Simulation summary

HISS predicts that an As dangling bond (backed by two Ga) with added SH near the interface of Al2O3 on As-terminated GaAs(001) (d = 0.7 Å into GaAs, interface 1: upper As-term. GaAs(001)/Al2O3) (remark: one site in one model; the site was built around H, so may be tight; a lower structure may be missing; the passivant doesn't stay bonded at the defect; the defect moves or rebonds away from this site; not checked against measurements) has a passivation reaction energy (negative if exothermic) exchanging atoms with orthorhombic S8 and H2 molecules (Fermi level at mid-gap of GaAs) of -0.94 eV and a H2S-based passivation reaction energy with 1/2 H2 by-product (negative if exothermic), Fermi energy at mid-gap of GaAs of -0.44 eV.
HISS predicts that an As dangling bond (backed by one As, one Ga and one In) with added SH near the interface of Al2O3 on As-terminated In0.5Ga0.5As(001) (d = 0.9 Å into In0.5Ga0.5As, interface 1: upper As-term. In0.5Ga0.5As(001)/Al2O3) (remark: one site in one model; the site was built around H, so may be tight; a lower structure may be missing; the passivant also bonds to other atoms; not checked against measurements) has a passivation reaction energy (negative if exothermic) exchanging atoms with orthorhombic S8 and H2 molecules (Fermi level at mid-gap of In0.5Ga0.5As) of -0.91 eV and a H2S-based passivation reaction energy with 1/2 H2 by-product (negative if exothermic), Fermi energy at mid-gap of In0.5Ga0.5As of -0.41 eV.